We ran HSE06 ΔSCF on r2SCAN geometries on S at the O position next to Ge at the Si position (SO–GeSi) in alpha-quartz silica (space group No. 154) (charge 0, atom: S with 1 Si at 2.08 Å and 1 Ge at 2.14 Å, part of the defect) (remark: such values missed their lab check, which had only other elements) and found that its S 2p core-level binding energy shift relative to substitutional S on the O site in charge state 0 is 0.34 eV. When S on Si's site next to interstitial O in diamond cubic Si (space group Fd-3m) (charge +2, atom: S with 4 Si at 2.33 to 2.47 Å and 1 O at 2.84 Å, part of the defect) is calculated with HSE06 ΔSCF on r2SCAN geometries (remark: such values missed their lab check, which had only other elements; one k-point can split like atoms by about 0.3 eV; less sure, as charge may have moved towards the hole), the S 2p core-level binding energy shift relative to substitutional S on the Si site in charge state 0 is 1.43 eV.